An O atom (neighbours Ga at 1.87 Å (which has 4 O), Zn at 1.95 Å (4 O), Zn at 1.95 Å (3 O), Zn at 2.22 Å (5 O); 3.2 Å from the defect) at an O vacancy (charge +1; the missing O was bonded to 1 In and 2 Zn; nearest metals Zn at 1.9 Å, Zn at 2.0 Å, In at 2.7 Å, Ga at 3.6 Å and Zn at 3.6 Å) in a-InGaZnO4 (cooling rate 270 K/ps) was studied in r²SCAN (remark: a learned potential made the glass; this form is never the stable one in HSE06), where its net s spin on the atom (in its PAW sphere) equals 0.004 electrons and its net p spin on the atom (in its PAW sphere) equals 0.023 electrons. gaseous Ge(allyl)Me3 (name: (allyl)trimethylgermane) was studied in ωB97M-V//ωB97X-D3(BJ), where its C 2p share of the orbital emptied by vertical ionization equals 84 %, its Ge 4p share of the orbital emptied by vertical ionization equals 8 %, its H 1s share of the orbital emptied by vertical ionization equals 4 % and its root-mean-square radius of the orbital emptied by vertical ionization equals 2.0 Å. the gas-phase dissociative electron attachment e⁻ + SiCpCl3 → SiCl3 + Cp⁻ was studied in ωB97M-V//ωB97X-D3(BJ) (remark: not checked against measurements), where its thermochemical threshold energy at 0 K equals 1.46 eV. The point defect Co_Si in cubic NiSi2 (nickel disilicide) in No. 225 was studied in RPBE + defect scattering theory (remark: not checked against measurements; the real crystal may never be dilute in its defects; may not be converged with the cell's size; its electronic state is unsure), where its residual resistivity in the dilute limit equals 18.2 μΩ cm per at.%. Bis(cyclopentadienyl)dimethylhafnium adsorbed on a full inhibitor layer of aniline (bound by aniline → C6H6N* + ½ H2; 2.0 per nm²) on W (110), bare (1.48 nm² cell) was studied in transition-state theory on r2SCAN+rVV10 (remark: not checked against measurements; with estimated vibrations), where its Arrhenius activation energy of molecular desorption (250 °C) equals 0.88 eV, its log10 of the prefactor of molecular desorption in s⁻¹ (250 °C) equals 17.8, its log10 of the rate constant of molecular desorption in s⁻¹ (150 °C) equals 7.2, its log10 of the rate constant of molecular desorption in s⁻¹ (250 °C) equals 9.3 and its log10 of the rate constant of molecular desorption in s⁻¹ (350 °C) equals 10.6. Within scalar-relativistic LDA, the fluorine–zirconium neutral-atom pair in isolation (lowest electronic state found, head-on collision, by centre-of-mass energy) (remark: not checked against measurements) is found to have a distance of closest approach (at 1000 eV) of 0.4484 Å and a distance of closest approach (at 3000 eV) of 0.2934 Å. Within a collision-limit estimate on r2SCAN-D4//PBE0-D3(BJ), the gas-phase reaction SiH2Et2 → SiHEt2 + H (remark: not checked against measurements) is found to have a log10 of an upper bound on the high-pressure rate constant in s⁻¹ (200 °C) of -23.9, a log10 of an upper bound on the high-pressure rate constant in s⁻¹ (300 °C) of -16.7 and a log10 of an upper bound on the high-pressure rate constant in s⁻¹ (400 °C) of -11.7. Within r2SCAN-D4/SMD//B3LYP-D4, the aqueous cleavage of the Si-O bond of Si(CH3)3-OSi(OH)3 (a cluster model of a silylated oxide or low-k film) by HF with H3PO4 (3 further explicit waters, etchant at 1 mol/L, its parts already together, direct path with no adduct) (remark: this method missed its lab check) is found to have a Gibbs energy of the reactant complex relative to the separated reactants (25 °C) of 8.8 kJ/mol, a Gibbs energy of the transition state relative to the separated reactants (Si-F forms, Si-O breaks and 2 H transfers, 25 °C) of 88.0 kJ/mol and a Gibbs energy of the product complex relative to the separated reactants (25 °C) of 4.7 kJ/mol. Within LDA, yttrium-doped ZrO2 in the polar Pca2_1 phase, Y on 6.25% of cation sites with compensating V_O on 1.56% of O sites (stress-free, one quasi-random Zr30Y2O63 cell, uniform polarization reversal through the tetragonal structure) (remark: not checked against measurements) is found to have a switching barrier of 26.2 meV per formula unit and an energy of the reversed state relative to the start, with the dopants left in place of 12.9 meV per formula unit. Within r2SCAN+rVV10//rev-vdW-DF2, the reaction CHC* → CH* + C* on Al/Sc-terminated Al3Sc(111) precovered with 13.8 N per nm² (1.16 nm² cell) (remark: not checked against measurements; the surface itself rearranges; the layer rearranges into a lower form than its reference; the layer rearranges into a higher form than its reference, and a lower one may exist; an adsorbed state may be short-lived; an adsorbed atom has sunk below the surface; the layer has a lower arrangement that the search missed; the layer is metastable) is found to have a reaction energy (each species adsorbed separately) of 0.81 eV. Within r2SCAN+rVV10//rev-vdW-DF2, CH3O on Mo(321) (1.11 nm² cell) (remark: the surface itself rearranges; a forced packing, past saturation) is found to have a mean formation energy per adsorbate (16.2 per nm², against CH4(g), H2O(g) and H2(g)) of 1.01 eV. Within transition-state theory on rev-vdW-DF2//r2SCAN+rVV10, the reaction Mo(CO)6 → Mo(CO)5* + CO at a full inhibitor layer of 1,2,4-triazole (bound by triazole + OH* → C2H2N3* + H2O; 2.7 per nm²), less one molecule per cell, on amorphous Al2O3 with 7.2 OH per nm² (1.11 nm² cell, gas at 10 Pa) (remark: not checked against measurements; one patch of a glass that a learned potential made; the slab has a lower form; with estimated vibrations) is found to have a Arrhenius activation energy of the reaction from the adsorbed state (250 °C) of 1.22 eV, a log10 of the rate constant of the reaction from the adsorbed state in s⁻¹ (250 °C) of 0.6, a log10 of the reverse rate constant in s⁻¹ (250 °C) of 7.8 and a log10 of the reaction probability per collision (250 °C) of -12.4. Within HSE06, the point defect Zn_Ga in beta-gallium(III) oxide (in its lowest form at each charge) (remark: not checked against measurements) is found to have a relaxation volume (charge 0) of 3.7 Å³. H migration by the interstitial mechanism in hexagonal La2O3 in P-3m1 (path: the lowest for long-range travel within one plane, charge -1) was studied in HSE06 (remark: not checked against measurements), where its lowest principal value of the saddle's elastic dipole less the ground state's orientation average (positive if it expands the crystal) equals -1.2 eV, its middle principal value of the saddle's elastic dipole less the ground state's orientation average (positive if it expands the crystal) equals 9.1 eV and its highest principal value of the saddle's elastic dipole less the ground state's orientation average (positive if it expands the crystal) equals 11.7 eV. Within r2SCAN+rVV10//rev-vdW-DF2, Ru(cymene)(chd) adsorbed on Ru(0001) precovered with 3.8 NH per nm² (1.59 nm² cell, chd: 1,3-cyclohexadiene, cymene: p-cymene) (remark: the same calculation in rev-vdW-DF2 missed its lab check on clean surfaces; it binds differently on the clean surface) is found to have a change in adsorption energy from the clean surface (positive if weaker) of 1.01 eV. tetragonal (P42/nmc) Hf0.5Zr0.5O2 with Lu on 6.25% of the cation sites and compensating vacancies on 1.56% of the O sites (clamped to the polar phase's (001) plane at -2% biaxial strain, in its own lowest orientation, one quasi-random Hf15Zr15Lu2O63 cell) was studied in r²SCAN (remark: not checked against measurements), where its shortest edge of the pseudocubic cell equals 4.960 Å, its middle edge of the pseudocubic cell equals 5.131 Å and its longest edge of the pseudocubic cell equals 5.166 Å. Sb on P's site at the coherent twin boundary on (111) in GaP in F-43m (a rotation twin, charge 0) was studied in r2SCAN (VASP) (remark: not checked against measurements; no larger than its uncertainty), where its change in the fault energy per 1% of sites (of the P sites, estimated for a dilute random solution) equals 0.0 mJ/m². Within r2SCAN+rVV10, the etch step *Hf + *OH + HI(g) → *Hf-I + H2O(g) (HI turning OH into H2O) on hydroxylated m-HfO2(-111) with 2.3 terminal OH and 2.3 μ-OH per nm² (1.31 nm² cell) is found to have a length of the new Hf-I bond in the product of 2.92 Å. Within LDA, tetragonal (P42/nmc) ZrO2 with Ge on 6.25% of the cation sites and uncompensated vacancies on 3.12% of the O sites (stress-free, one quasi-random Zr30Ge2O62 cell) (remark: the same calculation in r2SCAN+rVV10 missed its lab check) is found to have a mean static permittivity (at fixed strain) of 37.1, a lowest principal static permittivity (at fixed strain) of 22.0, a middle principal static permittivity (at fixed strain) of 40.6 and a highest principal static permittivity (at fixed strain) of 48.6. Within PBE0-D3(BJ)//ωB97X-D3(BJ), dissociative electron ionisation of an isolated NH2Cl molecule giving neutral NH2, Cl⁺ and 2 outgoing electrons (remark: not checked against measurements) is found to have a thermochemical threshold energy at 0 K of 15.54 eV. HfCl4 adsorbed on a full inhibitor layer of butanal (bound by butanal + H* → C4H9O*; 3.0 per nm²) on m-ZrO2(-111) hydroxylated with 4.5 bridging OH nm⁻² (1.33 nm² cell) was studied in optB88-vdW//r2SCAN+rVV10 (remark: not checked against measurements), where its molecular adsorption energy (negative if bound) equals -1.40 eV. Within HSE06, Mo on Y's site in rhombohedral YOF in R-3m (remark: less sure for a partly filled d or f shell; the host's gap may be too narrow) is found to have a transition level above valence band (0/-1) of 4.83 eV, a transition level below conduction band (0/-1) of 1.80 eV, a transition level above valence band (-1/-2) of 5.47 eV and a transition level below conduction band (-1/-2) of 1.16 eV. Within scalar-relativistic r2SCAN, the silver–iridium neutral-atom pair in isolation (lowest electronic state found, spin-unrestricted) is found to have an expectation value of S² (1.5 Å apart) of 2.02, an expectation value of S² (1.6 Å apart) of 2.03, an expectation value of S² (1.8 Å apart) of 2.03, an expectation value of S² (2 Å apart) of 2.01, an expectation value of S² (2.2 Å apart) of 2.02 and an expectation value of S² (2.4 Å apart) of 2.03. the reaction CCHCHC* → 2 CHC* on Si-terminated NbSi2(10-12) was studied in optB88-vdW//rev-vdW-DF2 (remark: the same calculation in rev-vdW-DF2 missed its lab check), where its activation barrier from the adsorbed reactant equals 1.56 eV. the gas-phase dissociation RuI2(CO) → RuI2 + CO was studied in B2GP-PLYP-D3(BJ)//ωB97X-D3(BJ) (remark: not checked against measurements), where its bond dissociation energy at 0 K equals 1.75 eV. An O atom (bonded to 2 In, 1 Ga and 1 Zn; 3.44 Å from the defect) at interstitial H (charge +1; as a hydroxyl; nearest metals In at 2.6 Å, In at 2.7 Å, Zn at 2.9 Å, In at 3.2 Å and In at 3.3 Å) in amorphous phase of In-Ga-Zn-O with 4:2:3 cation stoichiometry was studied in LAK on r2SCAN geometries (remark: such values missed their lab check; a learned potential made the glass; the sign means little, as η is near 1), where its quadrupole coupling C_Q of ¹⁷O equals -1.77 MHz. the gas-phase dissociative electron attachment e⁻ + Te(OH)(OEt) → Te(OH) + OEt⁻ was studied in PBE0-D3(BJ)//ωB97X-D3(BJ) (remark: not checked against measurements), where its thermochemical threshold energy at 0 K equals 0.74 eV. gaseous ZrCl3(Me-amd)⁺ (doublet, cation of: trichloro(N,N'-dimethylacetamidinato)zirconium) was studied in ωB97X-D3(BJ), where its smallest Cl-Zr-N angle equals 87 degrees, its largest Cl-Zr-N angle equals 143 degrees and its N-Zr-N angle equals 55 degrees. gaseous VOF3 (name: trifluorooxovanadium) was studied in binary-encounter-Bethe (BEB) theory on Hartree-Fock orbitals with an ωB97M-V threshold (remark: not checked against measurements; Hartree-Fock's electronic state may differ from DFT's), where its total electron-impact ionization cross section at 15 eV equals 0.0746 Å², its total electron-impact ionization cross section at 20 eV equals 0.594 Å², its total electron-impact ionization cross section at 30 eV equals 2.62 Å², its total electron-impact ionization cross section at 50 eV equals 4.92 Å², its total electron-impact ionization cross section at 70 eV equals 5.97 Å² and its total electron-impact ionization cross section at 100 eV equals 6.56 Å². One HF molecule in densified amorphous SiO2 (at one cell's bottleneck, in a ring of 10 Si and 10 O atoms, centred 2.1 Å from the nearest atom of the undisturbed glass, closest contact H to O 1.61 Å) was studied in r2SCAN+rVV10 (remark: not checked against measurements; the glass is a bond-switching model), where its barrier to permeation (highest point of the easiest path through the glass, relative to the free gas) equals 0.25 eV, its barrier to diffusion (highest point of the easiest path through the glass, relative to the lowest site) equals 0.77 eV and its zero-point correction to the barrier to permeation equals 0.08 eV. missing oxygen atom in the amorphous In2O3 network (mean over sites, Fermi level at the conduction band minimum, against ½O2) was studied in HISS (remark: a learned potential made the glass; not checked against measurements; some of its traps are shallow in r2SCAN, and may ionise in a larger cell), where its formation energy (charge 0) equals 3.73 eV. Within LDA, perovskite SrTiO3 with 3 Ba for Sr in 4 formula units (lowest arrangement found, (111) film at +2% biaxial strain, space group Pm) (remark: not checked against measurements; for one orientation of the dopants) is found to have a strain energy relative to the stress-free cell of 49.0 meV per formula unit and a mean in-plane stress (positive if tensile) of 6.2 GPa.